GaV<sub>4</sub>C<sub>3</sub> (P6<sub>3</sub>/mmc, No. 194), (0001) surface plane, Ga termination above V | DFT (r2SCAN) | WF 4.35 eV
AgC3O5N5 (P21/c), O vacancy, site 4e at 0.1 0.66 0.47, in equilibrium with the phases into which the crystal would decompose | r2SCAN with HSE06 band edges (remark: Its formation energy is below zero at every Fermi level, so either the crystal takes up this defect in bulk, or a competing phase that would limit it isn't listed) | formation energy E<sub>f</sub> of the defect with charge +1 for a Fermi level at the top of the valence band -1.89 eV | formation energy E<sub>f</sub> of the defect with charge 0 for a Fermi level at the top of the valence band -1.16 eV
Cd<sub>0.932</sub>Ge<sub>0.068</sub>Se (P6<sub>3</sub>mc, No. 186), chemically disordered alloy | hybrid DFT (HSE06) | calculated band-gap energy 1.13 eV
LaV<sub>0.5</sub>Cr<sub>0.5</sub>O<sub>3</sub> (P2<sub>1</sub>/c, No. 14), chemically disordered alloy | r2SCAN+U | mean magnitude of m<sub>s</sub>(Cr) inside atomic spheres 2.36 μ_B | mean magnitude of m<sub>s</sub>(V) inside atomic spheres 1.45 μ_B
ordered chalcopyrite zinc tin phosphide, V<sub>Zn</sub> center, in the growth limit that most favours this defect | r2SCAN with HSE06 band edges (remark: further charges may be stable) | formation energy E<sub>f</sub> of the defect with charge +2 for a Fermi level at the top of the valence band 1.44 eV | formation energy E<sub>f</sub> of the defect with charge +1 for a Fermi level at the top of the valence band 1.65 eV | formation energy E<sub>f</sub> of the defect with charge 0 for a Fermi level at the top of the valence band 2.17 eV | formation energy E<sub>f</sub> of the defect with charge -1 for a Fermi level at the top of the valence band 3.21 eV | formation energy E<sub>f</sub> of the defect with charge -2 for a Fermi level at the top of the valence band 3.50 eV
stannite Cu2HgGeS4 (I-42m), Cu and Hg on each other's sites, charge: 0 | DFT (r2SCAN) | close anti-site pair energy 0.34 eV
Na2LuMoO4(PO4) (Ibca), Ho on Na's site, in the growth that favours it most | r2SCAN with HSE06 band edges (remark: further charges may be stable) | formation energy with the Fermi level at midgap -0.97 eV
InMgAgF<sub>6</sub> (P4<sub>2</sub>nm, No. 102), self-trapped electron polaron | DFT (r2SCAN) (remark: no self-trapped carrier was found) | trapping energy E<sub>trap</sub> 0.00 eV